We ran r2SCAN+D3(BJ) on a 2D slab of bismuth selenide bromide [P3m1] (4 layers) and found that its CBM effective mass is 0.29 m_0.
When InGaAl8As8Sb2 [C2] is calculated with EV93, the CBM effective mass is 0.18 m_0.
When KSnBr3 [Cmcm] is calculated with HLE16, the CBM effective mass is 0.60 m_0.
When Zn8N4HF3 [C222] is calculated with PBEsol, the CBM effective mass is 0.32 m_0.
We ran PBEsol on Cd2SiGePAs3 [P1] and found that its CBM effective mass is 0.04 m_0.
We ran r²SCAN on RbSr2TaO5 [Immm] and found that its CBM effective mass is 1.46 m_0.
We ran SOGGA on InAlGaP2As [C2] (remark: doubtful) and found that its CBM effective mass is 0.34 m_0.
We ran r²SCAN on Ag2PdF4 [P2_1/c] and found that its CBM effective mass is 1.64 m_0.
When Mg5S3TeSe [Imm2] is calculated with r²SCAN (remark: doubtful), the CBM effective mass is 0.33 m_0.
When MgGe2I6 [C2/m] is calculated with rSCAN, the CBM effective mass is 0.49 m_0.
We ran PBEsol on Ni6ZnCdO14 [R3] (remark: doubtful) and found that its CBM effective mass is 2.52 m_0.
When Ga2Te3Se2 [C2/m] is calculated with LDA, the CBM effective mass is 0.30 m_0.